Calculated properties

crystal & symmetry & system & functional & remark & result & experiment \\
\hline
InCd & Cmmm & - & RPBE & - & electronic DOS g(E$_{F}$) 0.435 states/eV per atom & - \\
NiTi$_{3}$Si$_{4}$ & Pm & at 7.5 GPa & GGA-PBEsol & - & electronic DOS g(E$_{F}$) 0.484 states/eV per atom & - \\
Ni$_{3}$Co$_{3}$Mo$_{2}$ & Pmmm & on the lattice of Fe2Co3Ni3 & r²SCAN & - & electronic DOS g(E$_{F}$) 1.072 states/eV per atom & - \\
cubic perovskite NbSrO$_{3}$ & - & +1.2% biaxial strain in the (001) plane & GGA-PBE & doubtful: the k-mesh, or the interpolation on it, may be too coarse & electronic DOS g(E$_{F}$) 0.259 states/eV per atom & - \\
bcc Ru & - & - & GGA-PBEsol & - & electronic DOS g(E$_{F}$) 1.951 states/eV per atom & - \\
NiAs-type PtSn & P63/mmc & +1% uniaxial strain along [11-20] & WC & - & electronic DOS g(E$_{F}$) 0.387 states/eV per atom; average band velocity magnitude at E$_{F}$ 9.374 10⁵ m/s & - \\
VWSe$_{4}$ & Cmmm & - & revTPSS & - & electronic DOS g(E$_{F}$) 0.792 states/eV per atom; spin polarization around the Fermi energy 11.81 %; largest local spin magnetic moment μ$_{spin}$ 1.025 μ_B & - \\
NaScBi2Sb2 & Pm, monoclinic & - & GGA-PBE & doubtful & electronic DOS g(E$_{F}$) 0.512 states/eV per atom & - \\
Zr2Se3Te & - & sheet, on the lattice of Mo2Se3Te & GGA-PBEsol & - & electronic DOS g(E$_{F}$) 0.597 states/eV per atom & - \\
VTiSi$_{2}$ & Cmmm & - & LAK & - & electronic DOS g(E$_{F}$) 0.579 states/eV per atom & - \\
Al$_{2}$NAs & P3m1 & on the lattice of Al2NP & PBE+D3(BJ) & - & electronic DOS g(E$_{F}$) 0.108 states/eV per atom & - \\
IrPd3 & P-6m2 & at 2 GPa & LDA & - & electronic DOS g(E$_{F}$) 1.758 states/eV per atom & - \\
Cu$_{2}$CoTi & P4mm & +1.5% biaxial strain in the (001) plane & LDA & - & electronic DOS g(E$_{F}$) 0.466 states/eV per atom; average band velocity magnitude at E$_{F}$ 3.466 10⁵ m/s & - \\
GaInNAs & P3m1 & +3.6% uniaxial strain along [1-100] & AM05 & - & electronic DOS g(E$_{F}$) 0.283 states/eV per atom; strain energy E$_{s}$ 1.706 meV per atom; applied uniaxial stress (σ > 0 for tension) 0.619 GPa & - \\
NiPd & R$\bar{3}$m & +1.5% biaxial strain in the (0001) plane, other dimensions held & GGA-PBE & - & electronic DOS g(E$_{F}$) 1.658 states/eV per atom; average band velocity magnitude at E$_{F}$ 2.795 10⁵ m/s; spin polarization around the Fermi energy -82.63 %; largest local spin magnetic moment μ$_{spin}$ 0.871 μ_B; strain energy E$_{s}$ 7.272 meV per atom; mean in-plane normal stress in the tension-positive convention 5.565 GPa & - \\
CuGaTi2O6 & P4/mmm & - & r²SCAN & - & electronic DOS g(E$_{F}$) 0.507 states/eV per atom; spin polarization around the Fermi energy -66.40 %; largest local spin magnetic moment μ$_{spin}$ 0.155 μ_B & - \\
TiCoRuSi$_{6}$ & I4mm & - & GGA-PBEsol & - & electronic DOS g(E$_{F}$) 0.439 states/eV per atom & - \\
WSnS$_{3}$Se & P3m1 & - & rVV10 & - & electronic DOS g(E$_{F}$) 0.372 states/eV per atom & - \\
face-centered cubic Pd & - & - & GGA-PBEsol & - & electronic DOS g(E$_{F}$) 2.438 states/eV per atom; average band velocity magnitude at E$_{F}$ 2.641 10⁵ m/s; G$_{VRH}$ 58.88 GPa; E$_{Hill}$ 161.7 GPa; elastic modulus C$_{11}$ 253.4 GPa; elastic modulus C$_{12}$ 192.7 GPa & shear modulus 44 GPa (fcc), Young's modulus 124 GPa (fcc), C11 234.1 GPa (fcc, 0 K), C12 176.1 GPa (fcc) \\
Zn$_{2}$AsI & P$\bar{6}$m2 & at 1 GPa & LDA & - & electronic DOS g(E$_{F}$) 0.210 states/eV per atom; average band velocity magnitude at E$_{F}$ 6.017 10⁵ m/s & - \\
Fe$_{4}$Se$_{3}$Te & Pmm2 & +1% biaxial strain in the (001) plane & GGA-PBEsol & - & electronic DOS g(E$_{F}$) 1.030 states/eV per atom; largest local spin magnetic moment μ$_{spin}$ 1.975 μ_B; mean in-plane normal stress in the tension-positive convention 1.470 GPa & - \\
Ti$_{2}$GaCuS$_{6}$ & P4/mmm & - & GGA-PBE & doubtful & electronic DOS g(E$_{F}$) 0.444 states/eV per atom & - \\
ReMoTe$_{4}$ & P$\bar{6}$m2 & at 4 GPa & r2SCAN+rVV10 & doubtful & electronic DOS g(E$_{F}$) 0.671 states/eV per atom & - \\
rock-salt ScAs & - & - & GGA-PBE & - & electronic DOS g(E$_{F}$) 0.132 states/eV per atom & - \\